Simulation summary

Within r2SCAN+rVV10, orthorhombic OsAs2 (010) deposited on hexagonal ZnO (10-10) is found to have a work of separation of 1.10 J/m², a shortest distance across of 1.85 Å and an interface dipole of 0.273 eV.
WSe2/PtTeSe bilayer was studied in r2SCAN+rVV10 with HSE06 band edges, where its electron barrier from the lower sheet into the upper equals 0.921 eV.
monoclinic TaSb2 (20-1) deposited on hexagonal Ti (10-10) was studied in r2SCAN+rVV10, where its work of separation equals 3.30 J/m², its shortest distance across equals 2.69 Å and its contact potential equals 0.894 eV.
P63/mmc PtSb(10-10) on P63/mmc Ti3AlC2(0001) was studied in r2SCAN+rVV10, where its work of separation equals 3.42 J/m², its shortest distance across equals 2.57 Å and its contact potential equals -0.211 eV.